Simulation summary

| Formula | Space group | System | Method | Remark | Result | measured |
|---|---|---|---|---|---|---|
| Ta2SiS2 | R-3m | sheet, 2 layers | LDA | - | density of states within about 0.2 eV of the Fermi level 0.359 states/eV per atom | - |
| BaCu₂Ga(112̄0) surface | No. 166 | 6.5 Å thick film | PBE | - | density of states within about 0.2 eV of the Fermi level 0.764 states/eV per atom | - |
| TiNbGe₄(110) surface | No. 22 | 8.7 Å thick film | PBE | - | density of states within about 0.2 eV of the Fermi level 0.729 states/eV per atom | - |
| L12 TaCo₃(111) surface | - | 4.2 Å thick film | PBE | - | density of states within about 0.2 eV of the Fermi level 1.972 states/eV per atom | - |
| TaWSi₄ | No. 12 | - | PW91 | - | density of states within about 0.2 eV of the Fermi level 0.240 states/eV per atom | - |
| lanthanum diiodide (LaI₂) | No. 139 | atomically thin sheet, 3-layer slab | r2SCAN+rVV10 | - | density of states within about 0.2 eV of the Fermi level 0.361 states/eV per atom | - |
| ordered Hf₀.₅Ti₀.₅SSe | No. 8 | atomically thin sheet, 2-layer slab | LDA | doubtful | density of states within about 0.2 eV of the Fermi level 0.102 states/eV per atom | - |
| PbSiGe₂ | No. 31 | - | r2SCAN | - | density of states within about 0.2 eV of the Fermi level 0.090 states/eV per atom | - |
| L10 PdNi(110) surface | - | 7.5 Å thick film | r2SCAN+rVV10 | - | density of states within about 0.2 eV of the Fermi level 1.179 states/eV per atom; spin polarisation near the Fermi level -74.62 %; largest spin moment on one atom 1.065 μB | - |
| CoFe | Cmmm | - | PBEsol | - | density of states within about 0.2 eV of the Fermi level 0.912 states/eV per atom; mean Fermi velocity 3.554 10⁵ m/s; spin polarisation near the Fermi level -62.33 %; largest spin moment on one atom 2.529 μB | CoFe (ordered CsCl type, Pm-3m): ordered moment 3.05 μB (for Fe, approximate) |
| yttrium nickel borocarbide (YNi₂B₂C) | No. 139 | (100) surface plane, 5.3 Å thick film | PBE | - | density of states within about 0.2 eV of the Fermi level 0.531 states/eV per atom | - |
| PdNiGe₂(010) surface | No. 11 | 5.3 Å thick film | PBE | - | density of states within about 0.2 eV of the Fermi level 0.439 states/eV per atom | - |
| Cr | Im-3m | - | r2SCAN | - | density of states within about 0.2 eV of the Fermi level 0.613 states/eV per atom; mean Fermi velocity 5.706 10⁵ m/s | - |
| MoP | P-6m2 | (11-20) surface, 4.8 Å film | PBEsol | - | density of states within about 0.2 eV of the Fermi level 0.403 states/eV per atom | - |
| TaAsCl | No. 160 | - | r2SCAN | - | density of states within about 0.2 eV of the Fermi level 0.471 states/eV per atom; mean Fermi velocity 4.078 10⁵ m/s | - |
| ordered Na₀.₅Li₀.₅O₂(110) surface | No. 10 | 10.2 Å thick film | PBEsol | - | density of states within about 0.2 eV of the Fermi level 0.951 states/eV per atom | - |
| Ba₃Al₂Si₂(010) surface | No. 71 | 5.0 Å thick film | PBEsol | - | density of states within about 0.2 eV of the Fermi level 1.018 states/eV per atom | - |
| PtCu2 | I4/mmm | (100) surface, 4.1 Å film | r2SCAN | doubtful: the cell's symmetry or starting geometry may have kept it from a lower structure | density of states within about 0.2 eV of the Fermi level 0.681 states/eV per atom | - |
| CoAg₂Cu(010) surface | No. 12 | 5.4 Å thick film | PBEsol | - | density of states within about 0.2 eV of the Fermi level 0.958 states/eV per atom; spin polarisation near the Fermi level -60.14 %; largest spin moment on one atom 1.770 μB | - |
| cubic titanium(IV) carbide(001) surface | - | 6.5 Å thick film | LDA | - | density of states within about 0.2 eV of the Fermi level 0.194 states/eV per atom | - |
| L12 YIn₃(111) surface | - | 10.7 Å thick film | r2SCAN | doubtful | density of states within about 0.2 eV of the Fermi level 0.467 states/eV per atom | - |
| dicopper antimonide (Cu₂Sb) | No. 129 | (001) surface plane, 18.4 Å thick film | PBEsol+D3(BJ) | doubtful | density of states within about 0.2 eV of the Fermi level 0.384 states/eV per atom | - |
| ordered FeSe₀.₅Te₀.₅ | No. 187 | - | LDA | - | density of states within about 0.2 eV of the Fermi level 1.062 states/eV per atom; spin polarisation near the Fermi level -53.33 %; largest spin moment on one atom 2.492 μB | - |
| elemental bismuth-I(101̄1) surface | - | 15.1 Å thick film | PBE+D4 | doubtful | density of states within about 0.2 eV of the Fermi level 0.162 states/eV per atom | - |